Computed values

compound  system  functional  remark  result
4H-CSi  Cl-Si pair (Cl_C–Si_C), 4H polytype, charge +2, spin 1/2, on the hexagonal site of C and the quasi-cubic site of C, about Cs symmetry, nucleus: C with 4 Si at 1.87 to 1.89 Å, 4.38 Å from the atom with the most spin  DFT-HSE06  -  isotropic HFCC for ¹³C 24.6 MHz; ¹³C anisotropic hyperfine parameter b (A∥ = a + 2b) 1.62 MHz; Voronoi spin population of the atom 0.017 electrons; integrated s spin density inside the atomic PAW sphere 0.004 electrons; p-orbital spin population in the atom's PAW sphere 0.008 electrons
monoclinic HfO₂  In-Nb pair (In_Hf–Nb_Hf), charge +1, spin 1/2, about C1 symmetry, nucleus: In with 7 O at 2.09 to 2.34 Å, part of the defect, 2.21 Å from the atom with the most spin  DD-PBE0 on HSE06 geometries  the isotropic part lacks core polarization  isotropic hyperfine coupling constant a_iso for ¹¹⁵In -68.4 MHz; ¹¹⁵In anisotropic HF coupling A_aniso (A∥ = A_iso + 2A_aniso) -1.64 MHz
adsorbed hydrogen atom on an iridium (211) surface already carrying 2.2 cyclopentadienyl ligands per square nanometer  A = 1.82 nm²  rev-vdW-DF2  -  net adsorbate charge (Bader partitioning of the electron density) -0.14 e; adsorbate-induced work function change 0.05 eV; highest harmonic vibrational frequency of the adsorbate 2052 cm-1
α-cristobalite SiO₂(101) surface with 4.9 single silanol groups per nm²  band of the Hf-O stretch of OH bonded to Hf (one mode per cell) at the reacting site after the step Hf-O-H* + ZnEt2 → Hf-O-ZnEt* + C2H6 (earlier: HfCl4 binds at O-H and loses Cl as HCl, then H2O replaces the grafted group's Cl with OH, releasing HCl (three times)), simulation cell of 1.6 nm²  r2SCAN+rVV10  the product may have lower forms  average length of the bonds undergoing the stretching vibration 1.985 Å; longitudinal Cartesian force constant between the bonded atoms 17.5 eV/Å²